DFT results

At the r²SCAN with semicore states level, an O atom (bonded to 3 In and 1 Ga at 1.87 to 2.34 Å) in amorphous InGaZnO4 with a low mass density of 5.24 g cm⁻³ (quenched structure 6, no defects) (remark: such values missed their lab check; a learned potential made the glass) shows a nuclear quadrupole coupling constant C_Q of ¹⁷O of 1.73 MHz.

According to HSE06 on r²SCAN geometries, an O atom (bonded to 3 Ga at 1.82 to 1.93 Å) in amorphous Ga2O3 (defect-free, quenched sample 2) (remark: such values missed their lab check; a learned potential made the glass) has a nuclear quadrupole coupling constant C_Q of ¹⁷O of 6.60 MHz.

At the LAK on r²SCAN geometries level, an O atom (bonded to 1 Ga and 3 Zn; 3.13 Å from the defect) at an O vacancy (charge +2; the missing O was bonded to 1 In, 1 Ga and 2 Zn; nearest metals In at 2.4 Å, Zn at 2.5 Å, Zn at 2.8 Å, Ga at 3.0 Å and Ga at 3.3 Å) in In-Ga-Zn oxide (amorphous, 1:3:2 metal atomic ratio) (remark: such values missed their lab check; a learned potential made the glass) shows a nuclear quadrupole coupling constant C_Q of ¹⁷O of -2.84 MHz.

At the HSE06 on r²SCAN geometries level, an O atom (bonded to 2 In and 2 Zn; 3.07 Å from the defect) at an O vacancy holding one H (charge -1; as H on metal; the missing O was bonded to 2 In and 2 Zn; nearest metals In at 1.6 Å, In at 1.9 Å, In at 2.5 Å, Zn at 2.5 Å and Zn at 2.8 Å) in In-Ga-Zn oxide (amorphous, 5:1:6 metal atomic ratio) (remark: such values missed their lab check; a learned potential made the glass; it may ionize in a larger cell; metals trap two of the electrons, and in HSE06 such forms are almost never as stable as charge +1; includes a lasting rearrangement of the glass; the sign means little, as η is near 1) shows a nuclear quadrupole coupling constant C_Q of ¹⁷O of -2.87 MHz.

At the LAK on r²SCAN geometries level, an O atom (bonded to 1 Ga and 2 Zn; 3.47 Å from the defect) at interstitial H (charge -1; as H on metal; nearest metals Ga at 1.6 Å, In at 2.4 Å, Zn at 2.9 Å, Ga at 2.9 Å and Ga at 3.0 Å) in amorphous In-Ga-Zn oxide (In:Ga:Zn = 1:3:6) (remark: such values missed their lab check; a learned potential made the glass; usually not the lowest form at this charge) shows a nuclear quadrupole coupling constant C_Q of ¹⁷O of 4.46 MHz.

At the HSE06 on r²SCAN geometries level, an O atom (bonded to 1 In, 1 Ga and 1 Zn; 3.68 Å from the defect) at an O vacancy holding two H (charge +2; as one H on metal and a hydroxyl; the missing O was bonded to 1 In, 1 Ga and 2 Zn; nearest metals In at 1.8 Å, Zn at 2.0 Å, Zn at 2.2 Å, Ga at 2.4 Å and Zn at 3.6 Å) in In-Ga-Zn oxide (amorphous, 2:1:1 metal atomic ratio) (remark: such values missed their lab check; a learned potential made the glass) shows a nuclear quadrupole coupling constant C_Q of ¹⁷O of -4.33 MHz.

At the HSE06 on r²SCAN geometries level, an O atom (bonded to 2 In and 2 Zn; 2.46 Å from the defect) at an O vacancy (charge 0; the missing O was bonded to 3 In and 1 Zn; nearest metals In at 1.7 Å, In at 2.1 Å, Zn at 2.4 Å, In at 2.7 Å and Zn at 3.1 Å) in In-Ga-Zn oxide (amorphous, 4:2:3 metal atomic ratio) (remark: such values missed their lab check; a learned potential made the glass; it may ionize in a larger cell) shows a nuclear quadrupole coupling constant C_Q of ¹⁷O of 3.99 MHz.

At the r²SCAN level, an O atom (bonded to 2 In and 2 Ga at 1.94 to 2.25 Å) in indium gallium oxide (amorphous, 1 In per 1 Ga) (quenched structure 2, no defects) (remark: such values missed their lab check; a learned potential made the glass) shows a nuclear quadrupole coupling constant C_Q of ¹⁷O of 2.36 MHz and an EFG asymmetry parameter η of 0.83.

According to r²SCAN, an O atom (bonded to 3 In and 1 Ga at 1.87 to 2.24 Å) in indium gallium oxide (amorphous, 3 In per 1 Ga) (quenched structure 2, no defects) (remark: such values missed their lab check; a learned potential made the glass) has a nuclear quadrupole coupling constant C_Q of ¹⁷O of -2.54 MHz and an EFG asymmetry parameter η of 0.82.

According to r²SCAN, an O atom (bonded to 1 In and 2 Ga; 2.74 Å from the defect) at an O vacancy holding two H (charge +2; as one H on metal and a hydroxyl; the missing O was bonded to 1 In, 2 Ga and 1 Zn; nearest metals Zn at 1.8 Å, In at 2.0 Å, Ga at 2.4 Å, Ga at 2.8 Å and Ga at 3.2 Å) in In-Ga-Zn oxide (amorphous, 1:2:1 metal atomic ratio) (remark: such values missed their lab check; a learned potential made the glass; includes a lasting rearrangement of the glass) has a nuclear quadrupole coupling constant C_Q of ¹⁷O of 4.94 MHz and an EFG asymmetry parameter η of 0.39.

At the r²SCAN level, an O atom (bonded to 3 Ga at 1.85 to 1.94 Å) in In-Ga-Zn oxide (amorphous, 1:4:1 metal atomic ratio) (quenched structure 1, no defects) (remark: such values missed their lab check; a learned potential made the glass) shows a nuclear quadrupole coupling constant C_Q of ¹⁷O of 5.06 MHz and an EFG asymmetry parameter η of 0.49.

According to HSE06 on r²SCAN geometries, an O atom (neighbours Zn at 1.88 Å (which has 4 O), Zn at 2.14 Å (4 O), In at 2.16 Å (6 O), In at 2.23 Å (5 O); 2.4 Å from the defect) at interstitial H (charge -1; as H on metal; nearest metals Zn at 1.8 Å, In at 1.9 Å, In at 2.8 Å, Zn at 3.1 Å and Ga at 3.3 Å) in amorphous In-Ga-Zn oxide (In:Ga:Zn = 3:1:2) (remark: such values missed their lab check; a learned potential made the glass; usually not the lowest form at this charge) has a nuclear quadrupole coupling constant C_Q of ¹⁷O of 2.70 MHz and an EFG asymmetry parameter η of 0.45.